HSE06@PBE predicts that KBaGeO3F (space group P-6m2) has a computed energy gap of 4.58 eV.
HSE06 gives Cu₃Mo₁₃ (space group Amm2) (+0.75% shear strain between [100] and [001]) a computed energy gap of 0.00 eV.